Calculated properties

Ca2SF2 (space group No. 164) (sheared by +1.5% between the [0001] and [1-100] axes) was studied in HSEsol (remark: without LO-TO splitting), where its top zone-centre optical mode equals 336 cm-1.
Ba2PtCuN (space group No. 123) was studied in HSEsol, where its calculated bandgap equals 0.00 eV.
SrMn2As2 (space group I4/mmm) (at 0.5 GPa) was studied in DFT-PBEsol (remark: without LO-TO splitting), where its top zone-centre optical mode equals 263 cm-1.
Y3C2 (space group P-3m1) was studied in DFT-r2SCAN, where its V/N equals 21.3 A^3/atom.
Within DFT-r2SCAN, Ag2Zn (space group I4/mmm) is found to have a frequency of the lowest Γ-point optical mode (negative values denote imaginary frequencies) of 90.80 cm-1.
Cs2Li3At5 (space group C2/m) was studied in SG4, where its CBM effective mass equals 0.25 mₑ.
Within DFT-PBEsol, MgCd3TeS2Se (space group No. 6) (remark: doubtful) is found to have an εs of 9.8.
Within DFT-PBEsol, Be3Hg2ZnSe6 (space group No. 156) is found to have a V/N of 21.4 A^3/atom.
Within r2SCAN-L, Ba3Al3Ge2SbO14 (space group No. 150) (in the Ba3Ga3Ge2SbO14 lattice) is found to have a calculated bandgap of 3.76 eV.
LaCeIr2Ga6 (space group No. 38) (biaxially strained by +1% in the (001) plane) was studied in SOGGA, where its calculated bandgap equals 0.00 eV.
CaCdZnO3 (space group No. 11) was studied in DFT-PBEsol, where its calculated smallest valence-to-conduction band gap at the same k-point equals 1.383 eV.
Hf2TaSe4Te2 (space group No. 156) was studied in DFT (LDA), where its calculated bandgap equals 0.00 eV.
Within DFT-r2SCAN, RbNaPH (space group No. 156) is found to have a CBM effective mass of 0.31 mₑ.
Cd6S5Se (space group No. 25) was studied in Stillinger-Weber (force field), where its frequency of the lowest Γ-point optical mode (negative values denote imaginary frequencies) equals 64.32 cm-1.
SrLaPd4As4 (space group No. 65) was studied in WC, where its N(E) within ~0.4 eV of EF equals 0.371 states/eV per atom.
Within DFT-PBEsol, PdPt5Ag2 (space group P2/m) is found to have an E_f of -0.02 eV per atom.
Within PBEsol on HSE06 bands with spin–orbit coupling, HAlS2 (space group R3m) is found to have a spherically averaged electron mobility μn (300 K) of 54.71 cm²/(V s), a μe in the basal plane at 300 K of 66.59 cm²/(V s) and an electron mobility parallel to c at 300 K of 30.95 cm²/(V s).
Within HSE06+BSE, magnesium metaphosphate (space group No. 162) (in the MgAs2O6 lattice) is found to have a binding energy of the first direct exciton of 0.456 eV, an E_opt (first bright exciton) of 5.374 eV and a BSE refractive index at 589 nm of 1.850. Measurements on unstrained MgP2O6 (amorphous) find a refractive index of 1.4974 (at 546.06 nm, melt-quenched glass).
VTaNbC3 (space group No. 5) was studied in HSE12s, where its V/N equals 10.3 A^3/atom.
Hg8SeTe7 (space group P3m1) was studied in PET-OMat-S (machine-learned potential), where its elastic tensor component C44 equals 11.02 GPa, its ν (Hill average) equals 0.327, its polycrystalline longitudinal elastic wave velocity vl equals 2.569 km s⁻¹, its polycrystalline transverse sound velocity equals 1.302 km s⁻¹ and its θD from the mean sound velocity equals 131.4 K.
Within PBEsol+D3(BJ), MgCd3O4 (space group No. 215) (remark: doubtful: it includes the strain energy of another functional's geometry) is found to have an E_f of -1.47 eV per atom.
Within WC, In3AlP2Sb2 (space group No. 8) is found to have a V/N of 28.6 A^3/atom.
Within r2SCAN-L, Ca2Pt5AuAl4 (space group No. 65) is found to have a calculated bandgap of 0.00 eV.
Within DFT-PBEsol, PdAuIn2 (space group No. 123) (in the PdNiIn2 lattice) is found to have a basal-plane ρλ of 10.55 10⁻¹⁶ Ω m² and a ρλ along the c-axis of 11.38 10⁻¹⁶ Ω m².
SnCd4Se5 (space group No. 82) was studied in DFT (LDA), where its CBM effective mass equals 0.92 mₑ.
Within revTPSS, Ca2PdCu (space group No. 225) is found to have an E_f of -0.24 eV per atom.
Li2CaMgBr5Cl (space group No. 1) was studied in DFT-r2SCAN, where its V/N equals 25.4 A^3/atom.
Within DFT (LDA), stannite BeCu2SnS4 is found to have an E_f of -0.63 eV per atom.
CaIn2PbI6 (space group R3) was studied in DFT-HSE06, where its CBM effective mass equals 0.75 mₑ.
Within r2SCAN+SOC, LaIrAl5 (space group No. 123) is found to have a N(E) within ~0.2 eV of EF of 0.235 states/eV per atom.
CdPb2SSe2 (space group No. 36) was studied in DFT-PBEsol, where its incompressibility equals 39 GPa.
TiPdNi2Ge2 (space group No. 99) was studied in DFT-r2SCAN, where its N(E) within ~0.2 eV of EF equals 0.990 states/eV per atom.